Formula & Case & Theory & Remark & E$_{kin}$(reflected H) [eV] & Fraction of incident energy retained by the reflected H [%] \\
\hline
dimerized Si(100) (2×1) with a single F chemisorbed on every dimer atom & one impact of a neutral 5 eV H atom, incident along the normal, aimed at a point 0.1 Å from the highest Si atom, on a line that passes 0.59 Å from F 1.5 Å above the top and 0.10 Å from Si at the top, slab at 0 K & r2SCAN molecular dynamics & not checked against measurements; the total energy wasn't well conserved; one trajectory, not a mean & 2.95 & 58.9 \\